Calculated properties

Crystal  Space group  Theory  Remark  Alloy formation enthalpy from the P-4m2 parent compounds Al2AsSb and Al2PSb [meV atom⁻¹]
Al4AsPSb2  P-42m  HSE06  doubtful: it includes the strain energy of another functional's geometry  1.122